GaAl2Sb3 (C2221) was studied in SCAN (remark: doubtful: it includes the strain energy of another functional's geometry), where its formation energy equals -0.19 eV/atom. Within r2SCAN+D3(BJ), KNaCa₂Cl₂Br₄ (Amm2, no. 38) is found to have a formation energy of -2.42 eV/atom. Sr₂BiSbO₆ (R-3, no. 148) was studied in r2SCAN+rVV10 (remark: doubtful: it includes the strain energy of another functional's geometry), where its formation energy equals -2.34 eV/atom. Within rVV10, Zr₂TeSe (Imma, no. 74) is found to have a formation energy of -0.97 eV/atom.